Calculated properties

TASK gives an O vacancy complexed with 2 H near the Al2O3/As-terminated GaAs(001) heterointerface (1.8 Å into amorphous Al2O3 from interface 1, the upper As-terminated GaAs(001) face against Al2O3) (remark: one site in one model; one charge is only metastable; the passivant doesn't stay bonded at the defect; its depth differs with its charge; the same calculation in HSE06 missed its lab check) an E_t − E_v (+2/0), GaAs of -2.13 eV and an E_t − E_v (+1/0), GaAs of -4.82 eV.